Computed values

Compound  Symmetry  System  Theory  Remark  E_form [eV]
TaNb2WCo8  P3m1  neutral Nb vacancy (next to 12 Co, 1 Nb and 3 Ta), 36-atom cell, from the pure elements  PBEsol  doubtful: the cells may be in different spin or electronic states, so their differences needn't come from the stated change  2.87